First-principles data

formula & symmetry & case & method & remark & result \\
\hline
corundum (alumina) & - & chromium on the aluminum site (Cr$_\text{Al}$), charge -2, spin 5/2, about C3 symmetry, nucleus: Cr with 3 O at 2.01 Å, part of the defect and with the most spin & HSE06 hybrid DFT & not checked against measurements & quadrupole coupling eQVzz/h of ⁵³Cr -33.7 MHz; field-gradient asymmetry η 0.00 \\
BN & F-43m & Cr on B's site, charge -1, spin 2, about Cs symmetry, nucleus: Cr with 4 N at 1.84 to 1.87 Å, part of the defect and with the most spin & DD-PBE0 on HSE06 geometries & not checked against measurements & quadrupole coupling eQVzz/h of ⁵³Cr -54.8 MHz \\